Crystal  Symmetry  Case  Method  Remark  Surface energy [J/m²]
(0 1 0)-oriented SrCeBiAuO$_{6}$ surface  Pm  -  DFT-r2SCAN  -  1.0
S (sulfur)  C2/c  (0 1 0) face  r²SCAN+D4  -  0.1
Pb$_{2}$ZrTiO$_{6}$ (PZT 50/50)  I4mm  (0 0 1) face  DFT-r2SCAN  may be polar  1.5
(1 0 3)-oriented WFeB surface  Pnma  -  DFT-r2SCAN  -  3.3